amorphous Hf55Lu40Si5 oxynitride with 50% N by r2SCAN+rVV10 (remark: a learned potential made the glass) => electronic dielectric constant εel 5.44, static dielectric constant (electronic + ionic) 21.5
amorphous Sn45Zn28Ga19In8 oxide by r2SCAN+rVV10 (remark: a learned potential made the glass) => harmonic lattice specific heat CV at 500 K 0.484 J/(g K), harmonic lattice specific heat CV at 600 K 0.499 J/(g K)
Ge39Ga21Se40 glass by r2SCAN with HSE06's shift (remark: a learned potential made the glass) => refractive index at 1550 nm 3.848
48.1In2O3-26.7WO3-16.3GeO2-8.9SiO2 glass (mol%) by r2SCAN+rVV10 (remark: a learned potential made the glass) => electronic dielectric constant εel 3.90, static dielectric constant (electronic + ionic) 14.5
Ge20Sb20Si14Te46 glass by r2SCAN+rVV10 (remark: a learned potential made the glass) => material density 5.215 g/cc, elastic modulus (E) 24.485 GPa, average CN 2.920, bond length (mean) 2.672 Å, formation energy E_f 0.061 eV/atom
glassy Ta40W40Si10C10 by r²SCAN (remark: a learned potential made the glass; this method failed its lab check) => thermal conductivity (electron + phonon) at 600 K 9.14 W m⁻¹ K⁻¹
75SiO2-14TiO2-11CaO glass (mol%) by r²SCAN (remark: a learned potential made the glass) => total dielectric constant (electronic + ionic) 5.871
40.8Ta2O5-43.7PbO-15.5GeO2 glass (mol%) by r2SCAN with HSE06's shift (remark: a learned potential made the glass) => calculated Tauc band gap 4.266 eV, refractive index at 633 nm 2.103
an amorphous solid of 64.0% SiO2, 36.0% Li2O by moles by r2SCAN+rVV10 (remark: a learned potential made the glass) => Cahill-Watson-Pohl minimum thermal conductivity at room temperature 1.2 W m⁻¹ K⁻¹, κ_min (Cahill-Pohl, high-T limit) 1.4 W m⁻¹ K⁻¹, longitudinal acoustic (LA) sound velocity vLA 5.95 km s⁻¹, shear wave speed 3.52 km s⁻¹
Ge38As31Se31 glass by r2SCAN+rVV10 (remark: a learned potential made the glass) => harmonic lattice specific heat CV at 100 K 0.221 J/(g K), harmonic lattice specific heat CV at 150 K 0.270 J/(g K), harmonic lattice specific heat CV at 200 K 0.293 J/(g K), harmonic lattice specific heat CV at 250 K 0.306 J/(g K), harmonic lattice specific heat CV at room temperature 0.313 J/(g K), harmonic lattice specific heat CV at 400 K 0.321 J/(g K)
amorphous Ti59Al29Ta12 oxide by r2SCAN+rVV10 (remark: a learned potential made the glass) => Cahill-Watson-Pohl minimum thermal conductivity at room temperature 1.2 W m⁻¹ K⁻¹, κ_min (Cahill-Pohl, high-T limit) 1.4 W m⁻¹ K⁻¹, longitudinal acoustic (LA) sound velocity vLA 6.30 km s⁻¹, shear wave speed 3.31 km s⁻¹
Si0.65Sr0.21Al0.14O0.86N0.573 glass by r2SCAN+rVV10 (remark: a learned potential made the glass) => electronic dielectric constant εel 3.04, static dielectric constant (electronic + ionic) 8.64